Calculations on the reaction MoCp(CO)2* → Mo(CO)2* + (Cp)* on Mo(110) precovered with 11.4 O per nm² (cell cross-section 1.75 nm^2) with r2SCAN+rVV10//rev-vdW-DF2 (remark: the same calculation in rev-vdW-DF2 missed its lab check on clean surfaces' barriers; the layer has a lower arrangement that the search missed; the barrier may be far too high, as the path may not begin at the reactant's lowest pose; the clean surface's cell may differ in width) yield an energy of the transition state less that on the clean surface, both relative to the gas of 4.26 eV.
Calculations on the reaction Ru(chd)(CO)3* → Ru(cyclo[CH2CHCHCHCHCH])(CO)3* + H* on Ru(0001) precovered with 5.0 O per nm² (1.59 nm² cell, chd: 1,3-cyclohexadiene) with r2SCAN+rVV10//rev-vdW-DF2 (remark: the same calculation in rev-vdW-DF2 missed its lab check on clean surfaces' barriers; the barrier may be too high, as the path starts above the reactants' lowest state; it binds differently on the clean surface) yield an energy of the transition state less that on the clean surface, both relative to the gas of 1.53 eV.